Computed values

[HSE06 ΔSCF on r2SCAN+rVV10 geometries] fluorine-passivated Si(100)-2×1 surface with a single F on every dimer atom, Si atom (in H8NSi3; bonded to 3 H and N; one of 2 alike) of reacted trisilylamine (split into FH8NSi3 (with F from the slab, with no bond to the surface) and H (on Si)), θ = 0.85 nm⁻² (remark: its lab check passed, but had no case like this; other products may be lower): Si 2p3/2 binding energy (referenced to the vacuum level of the adsorbate-free surface, calibrated to one measured line) = 106.88 eV, Si 2p3/2 chemical shift referenced to the substrate's own Si 2p3/2 line = 1.16 eV
[RPBE//rev-vdW-DF2] CHOH adsorbate on Ru(0001) predosed with 0.6 p-cymene per square nanometre, 1.59 nm² cell, cymene: p-cymene (remark: the same calculation in rev-vdW-DF2 missed its lab check on clean surfaces; an adsorbed state may be short-lived; the clean surface's cell may differ in width): weakening of adsorption relative to the clean surface (positive if weaker) = 0.17 eV